{"compound": "orthorhombic WMoRh2", "space_group": "Pmm2, no. 25", "system": "neutral V_Mo, 32-atom supercell", "method": "DFT-r2SCAN", "density of states within about 0.4 eV of the Fermi level [states/eV per atom]": 0.804}
{"compound": "tetragonal ScZrS(100)", "space_group": "P4/nmm, no. 129", "system": "5.4 Å thick film", "method": "SG4", "remark": "doubtful: it includes the strain energy of another functional's geometry", "surface energy [J/m2]": 1.43}
{"compound": "tetragonal Ti2MoN3", "space_group": "P4/mmm, no. 123", "method": "DFT (LDA)", "density of states within about 0.4 eV of the Fermi level [states/eV per atom]": 0.752}
{"compound": "tetragonal diplatinum silicide", "method": "HSEsol", "density of states within about 0.4 eV of the Fermi level [states/eV per atom]": 0.208}
{"compound": "trigonal In2GaPSb2", "space_group": "P3m1, no. 156", "system": "neutral Ga_P, 24-atom supercell", "method": "DFT-PBEsol", "remark": "doubtful: the moment doesn't fit the electron count, so bands are partly filled on this k-mesh", "theoretical gap between filled and empty levels [eV]": 0.000}
{"compound": "trigonal CaBe2P2(11-20)", "space_group": "P-3m1, no. 164", "system": "9.3 Å thick film", "method": "rSCAN", "electron affinity [eV]": 2.82}
{"compound": "YSc4GaN6", "space_group": "P2/m", "system": "neutral N vacancy (site 1 of 4), 24-atom cell, from the pure elements", "method": "optB88-vdW", "remark": "doubtful: it includes the strain energy of another functional's geometry", "defect formation energy [eV]": 2.97}
{"compound": "monoclinic KCuBi2S4", "space_group": "P21, no. 4", "system": "Ag_Cu, 1 out of 4", "method": "DFT-HSE06", "theoretical widest gap near the Fermi level [eV]": 1.592, "theoretical gap between filled and empty levels [eV]": 1.592}
{"compound": "trigonal Pt4Cu3Al3", "space_group": "P3m1, no. 156", "method": "DFT-PBEsol", "remark": "without LO-TO splitting", "top optical phonon [cm-1]": 360}
{"compound": "orthorhombic titanium monosilicide(010)", "space_group": "Cmmm, no. 65", "system": "8.3 Å thick film", "method": "DFT (LDA)", "work function [eV]": 3.85}
{"compound": "Ge5Si2C", "space_group": "Cm", "system": "neutral Ge-on-Si antisite (site 2 of 2), 32-atom cell", "method": "r²SCAN+SOC", "density of states within about 0.4 eV of the Fermi level [states/eV per atom]": 0.055}
{"compound": "orthorhombic HfGeSiN4", "space_group": "I212121, no. 24", "system": "Sb_Si, 1 out of 4", "method": "optB86b-vdW", "theoretical widest gap near the Fermi level [eV]": 1.180, "theoretical gap between filled and empty levels [eV]": 0.000}
{"compound": "tetragonal CaMgAu2", "space_group": "P4/mmm, no. 123", "system": "neutral V_Mg, vs. pure elements, 32 atoms/cell", "method": "DFT-HSE06", "remark": "doubtful: it includes the strain energy of another functional's geometry", "defect formation energy [eV]": 1.58}
{"compound": "rhombohedral Ta2Nb5", "space_group": "R-3m, no. 166", "method": "DFT (LDA)", "density of states within about 0.2 eV of the Fermi level [states/eV per atom]": 1.451}
{"compound": "trigonal Cd2SeTe", "space_group": "P3m1, no. 156", "system": "Cl_Te, 1 out of 9", "method": "DFT-r2SCAN", "lattice constant a [Å]": 4.488, "lattice constant c [Å]": 7.366, "mean distance from the doped site to its 4 nearest neighbours [Å]": 2.931, "change in volume per atom [%]": 0.401}
{"compound": "orthorhombic cadmium indium selenide", "space_group": "Fmm2, no. 42", "system": "Sn_In (site 2 of 2), 1 out of 8", "method": "DFT-r2SCAN", "substitution energy [eV]": 1.43}
{"compound": "triclinic Nb2W2S7Te", "space_group": "P1, no. 1", "method": "MVS", "density of states within about 0.4 eV of the Fermi level [states/eV per atom]": 0.443}
{"compound": "RbAlC2O6", "space_group": "R-3", "system": "neutral Rb vacancy, 40-atom cell, from the pure elements", "method": "DFT-PBEsol", "defect formation energy [eV]": 5.10}
{"compound": "Cd4S3Se", "space_group": "Pm", "method": "HISS+SOC", "theoretical widest gap near the Fermi level [eV]": 2.281, "theoretical gap between filled and empty levels [eV]": 2.281}
{"compound": "WMoSe2Te2", "system": "sheet", "method": "DFT-HSE06", "theoretical widest gap near the Fermi level [eV]": 1.605, "theoretical gap between filled and empty levels [eV]": 1.605}
{"compound": "tetragonal MgLa3Al2(110)", "space_group": "P4/mmm, no. 123", "system": "10.6 Å thick film", "method": "DFT-r2SCAN", "density of states within about 0.2 eV of the Fermi level [states/eV per atom]": 0.846}
{"compound": "orthorhombic Ta2WSn", "space_group": "Ama2, no. 40", "method": "DFT-r2SCAN", "density of states within about 0.4 eV of the Fermi level [states/eV per atom]": 0.448, "energy of mixing from W3Sn and Ta3Sn in the Pm-3n structure [meV/atom]": -83.24}
{"compound": "trigonal HfPdIn", "space_group": "P31m, no. 157", "system": "Hg_In, 1 out of 9", "method": "DFT-r2SCAN", "density of states within about 0.4 eV of the Fermi level [states/eV per atom]": 0.438}
{"compound": "cubic Lu4SeS3", "space_group": "Pm-3m, no. 221", "method": "PET-MAD-S 1.6 (machine-learned potential)", "transverse speed of sound in a polycrystal [km/s]": 2.341, "elastic Debye temperature [K]": 286.3}
{"compound": "Mo2CoNi2Si4", "space_group": "Imm2", "method": "DFT-HSE06", "energy of formation [eV/atom]": -0.05}
{"compound": "monoclinic Ir5Al6", "space_group": "C2/m, no. 12", "system": "Sn_Al (12-fold site), 1 out of 18", "method": "GAM", "remark": "doubtful: it includes the strain energy of another functional's geometry", "substitution energy [eV]": 0.92}
{"compound": "orthorhombic Ta5NbW6", "space_group": "Immm, no. 71", "system": "neutral V_W (next to 1 Nb and 7 Ta), 24-atom supercell", "method": "OFR2", "density of states within about 0.4 eV of the Fermi level [states/eV per atom]": 0.880}
{"compound": "Heusler Mn2VAl", "space_group": "Fm-3m", "method": "PBEsol+DMFT", "largest lasting moment of a d shell in the paramagnet [μB]": 0.891, "largest instantaneous moment of a d shell [μB]": 2.143, "mass enhancement of the quasiparticles": 2.019}
{"compound": "SbAlTe3", "space_group": "P21/m", "system": "(010) surface, 8.1 Å film", "method": "DFT (LDA)", "remark": "doubtful: it includes the strain energy of another functional's geometry", "surface energy [J/m2]": 0.18}
{"compound": "tetragonal Zn5S4Te(100)", "space_group": "I-4, no. 82", "system": "8.7 Å thick film", "method": "DFT-r2SCAN", "theoretical smallest direct gap [eV]": 2.323}
{"compound": "tetragonal MgHf2Ga9", "space_group": "P4/mmm, no. 123", "system": "Ta_Hf, 1 out of 8", "method": "MACE-MPA-0 (machine-learned potential)", "substitution energy [eV]": 1.29}
{"compound": "hexagonal Hf6NiSi2", "space_group": "P-62m, no. 189", "system": "Al_Si, 1 out of 6", "method": "SG4", "remark": "doubtful: it includes the strain energy of another functional's geometry", "substitution energy [eV]": 1.31}